Compound	Symmetry	Case	Functional	Result
Mg1 Se8 Zn7	F-43m	As(i), alloy with ordered site occupancies	DFT (r2SCAN)	Bader charge of the As atom in charge state +1 0.13 e; Bader charge of the As atom in charge state 0 -0.28 e; Bader charge of the As atom in charge state -1 -0.47 e
ferroelectric strontium bismuth tantalum oxide	-	As(O), lattice site of multiplicity 8 and Wyckoff letter b, bonded to 1 Ta, bond lengths averaging 1.89 Å	DFT (r2SCAN)	Bader charge of the As atom in charge state +7 2.78 e; Bader charge of the As atom in charge state +5 1.67 e; Bader charge of the As atom in charge state +3 0.87 e; Bader charge of the As atom in charge state -1 -1.05 e
Al7 B1 N8	Cm	As(i), alloy with ordered site occupancies	DFT (r2SCAN)	Bader charge of the As atom in charge state -3 -1.57 e